Computed values

Ag3AuS2 in C2/c, neutral vacancy on the Ag sublattice (12-fold site), 24 atoms per supercell, pure elements as reference by DFT-LDA (remark: doubtful: it includes the strain energy of another functional's geometry) -> defect formation energy 0.4 eV
CoAu2CuSn4 in P3m1, (11-20) surface, film 10.3 angstroms in thickness by r2SCAN meta-GGA -> density of electronic states g(E) within roughly 0.2 eV on either side of the Fermi level 0.593 states/eV per atom
NbCrN in P4/nmm by PBEsol+DMFT -> largest paramagnetic-state d-shell local moment at long times 0.111 Bohr magnetons, largest instantaneous d-electron local moment 1.915 Bohr magnetons
Y3ScAg2 in P4/mmm, (110) surface, film 10.0 angstroms in thickness by HSE06 hybrid DFT -> theoretical band-gap energy 0.0 eV